Computed values

When P replacing S (P_{S}) in ZrSnSSe3 in P3m1 (sublattice concentration 1/4) is calculated with PBE+D3(BJ), the substitution energy E_sub is 2.34 eV. We ran PBEsol on Zn replacing Al (Zn_{Al}) in FeSi-type PtAl (sublattice concentration 1/16) and found that its substitution energy E_sub is 1.22 eV. We ran r²SCAN on Ga replacing Si (Ga_{Si}) (site 4 of 6) in ordered Sn0.25Ge0.375Si0.375 in P1 (sublattice concentration 1/12) (remark: doubtful: it includes the strain energy of another functional's geometry) and found that its substitution energy E_sub is -0.10 eV. When Si replacing P (Si_{P}) in Al2NP in P3m1 (sublattice concentration 1/9) is calculated with PBEsol, the substitution energy E_sub is 2.23 eV.